Computed values

With r2SCAN meta-GGA, we obtain for tetragonal Au2Pd9Y (space group P4/mmm, #123) a R(450 nm) of 54 %, a R(550 nm) of 55 %, a R(633 nm) of 62 % and a R(650 nm) of 64 %.
With r2SCAN meta-GGA, we obtain for tetragonal Au (space group I4/mmm, #139) a R(450 nm) of 51 %, a R(550 nm) of 57 %, a R(633 nm) of 78 % and a R(650 nm) of 83 %.
Calculations on hexagonal Be2Ru (space group P6_3/mmc, #194) with r2SCAN meta-GGA yield a R(450 nm) of 61 %, a R(550 nm) of 64 %, a R(633 nm) of 65 % and a R(650 nm) of 66 %.
Calculations on monoclinic AuPd5H4 (space group C2/m, #12) with r2SCAN meta-GGA yield a R(450 nm) of 53 %, a R(550 nm) of 60 %, a R(633 nm) of 59 % and a R(650 nm) of 60 %.
Calculations on cubic CoFeTaSc (space group F-43m, #216) with r2SCAN meta-GGA yield a R(450 nm) of 53 %, a R(550 nm) of 54 %, a R(633 nm) of 54 % and a R(650 nm) of 54 %.
With r2SCAN+rVV10, we obtain for cubic Zr6PtBr15 (space group Im-3m, #229) a R(450 nm) of 27 %, a R(550 nm) of 19 %, a R(633 nm) of 23 % and a R(650 nm) of 25 %.
Calculations on tetragonal Bi4Pt3PdSr2 (space group P-4m2, #115) with r2SCAN+rVV10 yield a R(450 nm) of 39 %, a R(550 nm) of 45 %, a R(633 nm) of 51 % and a R(650 nm) of 51 %.
With r2SCAN meta-GGA, we obtain for BaAuGa2Ge (space group I-4m2) a R(450 nm) of 55 %, a R(550 nm) of 58 %, a R(633 nm) of 57 % and a R(650 nm) of 58 %.
Calculations on monoclinic AuY6P2Se3 (space group C2/m, #12) with r2SCAN meta-GGA yield a R(450 nm) of 24 %, a R(550 nm) of 21 %, a R(633 nm) of 28 % and a R(650 nm) of 31 %.
Calculations on monoclinic Al7Zn4Y3 (space group C2/m, #12) with r2SCAN meta-GGA yield a R(450 nm) of 60 %, a R(550 nm) of 59 %, a R(633 nm) of 58 % and a R(650 nm) of 58 %.
With r2SCAN meta-GGA, we obtain for orthorhombic Ag6YCa5 (space group Cmmm, #65) a R(450 nm) of 46 %, a R(550 nm) of 62 %, a R(633 nm) of 57 % and a R(650 nm) of 55 %.
With r2SCAN meta-GGA, we obtain for orthorhombic Au3HfSc2 (space group Cmmm, #65) a R(450 nm) of 29 %, a R(550 nm) of 34 %, a R(633 nm) of 48 % and a R(650 nm) of 50 %.
With r2SCAN meta-GGA, we obtain for orthorhombic ordered Hf0.25Zr0.75Ru (space group Pmmm, #47) a R(450 nm) of 48 %, a R(550 nm) of 50 %, a R(633 nm) of 53 % and a R(650 nm) of 54 %.
With r2SCAN meta-GGA, we obtain for tetragonal Zn5Au2Ru (space group I4/mmm, #139) a R(450 nm) of 50 %, a R(550 nm) of 48 %, a R(633 nm) of 49 % and a R(650 nm) of 50 %.
Calculations on cubic Zn4CrSc (space group F-43m, #216) with r2SCAN meta-GGA yield a R(450 nm) of 50 %, a R(550 nm) of 63 %, a R(633 nm) of 60 % and a R(650 nm) of 60 %.
With r2SCAN meta-GGA, we obtain for rhombohedral SnPtRh2Sc4 (space group R-3m, #166) a R(450 nm) of 37 %, a R(550 nm) of 30 %, a R(633 nm) of 44 % and a R(650 nm) of 48 %.
With r2SCAN+rVV10, we obtain for orthorhombic GeI3Br4 (space group Amm2, #38) a R(450 nm) of 24 %, a R(550 nm) of 16 %, a R(633 nm) of 29 % and a R(650 nm) of 32 %.
With r2SCAN+rVV10, we obtain for hexagonal Zr2Y3Sb3 (space group P6_3/mcm, #193) a R(450 nm) of 38 %, a R(550 nm) of 41 %, a R(633 nm) of 45 % and a R(650 nm) of 46 %.
With r2SCAN meta-GGA, we obtain for Ti4Nb5In2 (space group C2/m) a R(450 nm) of 52 %, a R(550 nm) of 57 %, a R(633 nm) of 60 % and a R(650 nm) of 60 %.
Calculations on orthorhombic Zn5CuSc2 (space group Cmcm, #63) with r2SCAN meta-GGA yield a R(450 nm) of 39 %, a R(550 nm) of 58 %, a R(633 nm) of 67 % and a R(650 nm) of 69 %.
Calculations on Pt2CuAl (space group P4/mmm) with r2SCAN meta-GGA yield a R(450 nm) of 55 %, a R(550 nm) of 58 %, a R(633 nm) of 62 % and a R(650 nm) of 63 %.
Calculations on orthorhombic Sn2SbTe4 (space group Cmmm, #65) with r2SCAN+rVV10 yield a R(450 nm) of 65 %, a R(550 nm) of 60 %, a R(633 nm) of 60 % and a R(650 nm) of 59 %.
Calculations on monoclinic Zn4Mg7Sr3 (space group C2/m, #12) with r2SCAN meta-GGA yield a R(450 nm) of 65 %, a R(550 nm) of 71 %, a R(633 nm) of 75 % and a R(650 nm) of 76 %.
With r2SCAN meta-GGA, we obtain for Nb3Rh2In3 (space group P-62m) a R(450 nm) of 51 %, a R(550 nm) of 55 %, a R(633 nm) of 57 % and a R(650 nm) of 58 %.